Simulation summary

Task: estimate the DFT-r2SCAN result for an O atom (bonded to 2 In and 2 Ga; 3.15 Å from the defect) at an O vacancy holding two H (charge +2; as one H on metal and a hydroxyl; the missing O was bonded to 2 Ga and 1 Zn; nearest metals Ga at 1.9 Å, Ga at 1.9 Å, Zn at 2.6 Å, In at 3.6 Å and Ga at 3.8 Å) in amorphous InGaZnO4 of low density (5.24 g/cm³) (remark: such values missed their lab check; a learned potential made the glass).
Answer: oxygen-17 quadrupolar coupling C_Q 3.31 MHz and quadrupolar asymmetry 0.86